Calculated properties

Task: estimate the transition-state theory on rev-vdW-DF2//r²SCAN+rVV10 result for (cyclopentadienyl)trimethoxohafnium adsorbed on a full inhibitor layer of bis(dimethylamino)dimethylsilane (bound by SiMe2(NMe2)2 + H* → SiC4H12N* + C2H7N; 2.1 per nm²) on a-SiO2 with a surface OH coverage of 4.1 per nm² (at a gas pressure of 10 Pa, in a 1.45 nm² simulation cell) (remark: not checked against measurements; one patch of a glass that a learned potential made; the slab has a lower form; with estimated vibrations).
Answer: log₁₀ of the equilibrium fractional surface coverage of the undissociated molecule at 250 °C, reactions excluded -9.5